HSE06 on r2SCAN geometries run on amorphous InGaZnO4, Ga atom (bonded to 4 O; 3.72 Å from the defect) at an O vacancy holding two H (charge +2; as one H on metal and a hydroxyl; the missing O was bonded to 2 In and 1 Ga; nearest metals Ga at 1.8 Å, In at 2.1 Å, In at 3.0 Å, Ga at 3.7 Å and Ga at 3.7 Å) (remark: such values missed their lab check; a learned potential made the glass) finished: ⁷¹Ga QCC (C_Q) = -14.8 MHz